Computed values

| Crystal | Symmetry | System | Functional | Remark | WF [eV] |
|---|---|---|---|---|---|
| La3Pd2CuIn3 | P-62m | (0001) surface, ending in La3Cu over Pd2In3 | DFT (r2SCAN) | - | 2.72 |
| monoclinic Sr2PtIn2 | C2/m, No. 12 | (20-1) slab, terminated by Sr over Sr and In | DFT (r2SCAN) | - | 2.45 |
| tetragonal Pr5GeSi2 | I4/mcm, No. 140 | (110) slab, terminated by half a plane of Pr2Ge2 over 2 Pr | DFT (r2SCAN) | - | 2.86 |
| tetragonal PrSbTe | P4/nmm, No. 129 | (100) slab, terminated by half a plane of PrSbTe over PrSbTe | r²SCAN+rVV10 | - | 4.19 |
| hexagonal BaPtSb | P-6m2, No. 187 | (10-10) slab, terminated by half a plane of Pt over Sb | r²SCAN+rVV10 | - | 4.85 |
| BaCaSn3 | Cmce | (100) surface, ending in half a plane of Sn over 2 Ca | DFT (r2SCAN) | - | 3.03 |
| orthorhombic NbNiTe5 | Cmcm, No. 63 | (021) slab, terminated by Te (out of NbTe) over Te | r²SCAN+rVV10 | - | 4.61 |
| tetragonal Ta4Rh5 | I4/mmm, No. 139 | (110) slab, terminated by 2 Ta over Rh | DFT (r2SCAN) | - | 4.37 |
| monoclinic Fe3Ga4 | C2/m, No. 12 | (11-1) slab, terminated by Fe over FeGa | DFT (r2SCAN) | - | 4.10 |
| monoclinic Sr2Ag2Sn | C2/c, No. 15 | (001) slab, terminated by half a plane of Sr over Sn | DFT (r2SCAN) | - | 3.09 |
| tetragonal Ca5AuZn2 | I4/mcm, No. 140 | (110) slab, terminated by half a plane of Ca2Au2 over 2 Ca | DFT (r2SCAN) | - | 2.67 |
| tetragonal TbRh2Si2 | I4/mmm, No. 139 | (001) slab, terminated by Si over 2 Rh | DFT (r2SCAN) | - | 4.68 |
| Ni4PdAlP | P4/mmm | (101) surface, ending in Ni over Ni and AlP | DFT (r2SCAN) | - | 4.44 |
| tetragonal Th2AlH4 | I4/mcm, No. 140 | (110) slab, terminated by Th2H4 over 2 H | DFT (r2SCAN) | - | 2.79 |
| monoclinic MnV5O12 | C2, No. 5 | (100) slab, terminated by 2 O over MnV | DFT (r2SCAN) | - | 5.19 |
| triclinic CuNiF5 | P-1, No. 2 | (100) slab, terminated by F over F and F | DFT (r2SCAN) | The work function lies outside the usual range, so it may be wrong | 9.05 |
| monoclinic Ag2TeSe3 | Cc, No. 9 | (001) slab, terminated by half a plane of Se over Se | r²SCAN+rVV10 | - | 5.48 |
| triclinic Eu8In3 | P-1, No. 2 | (001) slab, terminated by 2 Eu over Eu | DFT (r2SCAN) | - | 2.51 |
| YTiGe | P4/nmm | (001) surface, ending in Y over Ge | DFT (r2SCAN) | - | 2.78 |
| cubic Sr2YbReO6 | Fm-3m, No. 225 | (311) slab, terminated by Yb over O | DFT (r2SCAN) | - | 1.94 |
| Fe5Al4Si | P4/mmm | (100) surface, ending in Al4Si over 5 Fe | DFT (r2SCAN) | - | 3.48 |
| monoclinic PdPtZn | Pm, No. 6 | (100) slab, terminated by Zn over Pt | DFT (r2SCAN) | - | 4.84 |
| tetragonal Sc2Mg2PtAuZn2 | P-4m2, No. 115 | (100) slab, terminated by ScMgPtZn over ScMgAuZn | DFT (r2SCAN) | - | 3.79 |
| rhombohedral Zr3TiZn8 | R3m, No. 160 | (01-12) slab, terminated by 6 Zn over ZrTi | DFT (r2SCAN) | - | 4.63 |